DFT results

compound & case & theory & Ge–O(leaving group) Wiberg bond index & intrinsic atomic orbital (IAO) charge on the Ge center [e] & IAO charge on the leaving O [e] \\
\hline
TS3 (aq.) of Ge-O hydrolysis in cluster Ge(OH)$_3$-OGe(OH)$_3$ modelling GeO$_2$ under acid, H$_3$O⁺ & 4 further explicit waters, etchant at 1 mol/L, associative path; at this point: H transfer & ωB97M-V/SMD//B3LYP-D4 & 0.39 & 1.75 & -0.79 \\